We ran ωB97M-V//ωB97X-D3(BJ) on the gas-phase dissociation Mg(allyl)2⁺ → Mg(allyl)⁺ + allyl (remark: not checked against measurements) and found that its dissociation energy (T = 0 K) is 1.59 eV.
When the reaction GeBrI2⁺(g) → GeI2⁺(g) + Br(g) is calculated with ωB97M-V//ωB97X-D3(BJ) (remark: not checked against measurements), the dissociation energy (T = 0 K) is 2.75 eV.
We ran ωB97M-V//ωB97X-D3(BJ) on the gas-phase dissociation In(allyl)Me⁻ → InMe⁻ + allyl (remark: not checked against measurements; a structure keeps a stray imaginary mode) and found that its dissociation energy (T = 0 K) is 2.02 eV.
When the dissociation of PHCl2⁻ into PHCl and Cl⁻ in the gas phase is calculated with ωB97M-V//ωB97X-D3(BJ) (remark: not checked against measurements), the dissociation energy (T = 0 K) is 1.05 eV.